Calculated properties

Q: What does r²SCAN give for Cu3SrAs2 (C2/m, No. 12)?
A: The energy of formation is -0.5 eV/atom.

Q: What does r²SCAN give for Mn4MgP2 (Cmmm, No. 65)?
A: The energy of formation is -0.3 eV/atom.

Task: estimate the r²SCAN result for AlGa4Ni3Y2 (P-4m2, No. 115).
Answer: energy of formation -0.6 eV/atom

Q: What does r²SCAN give for In2Ir3La5 (I213, No. 199)?
A: The energy of formation is -0.8 eV/atom.

Q: What does r²SCAN give for MnCr4 (I4/m, No. 87)?
A: The energy of formation is 0.0 eV/atom.

Q: What does r²SCAN+U give for NiLi4Si2O7 (P1, No. 1)?
A: The energy of formation is -2.5 eV/atom.

Q: What does r²SCAN+rVV10 give for Tl3BSe3 (P21/m, No. 11)?
A: The energy of formation is -0.4 eV/atom.

Task: estimate the r²SCAN result for La3Ag3Ga8 (Immm).
Answer: energy of formation -0.6 eV/atom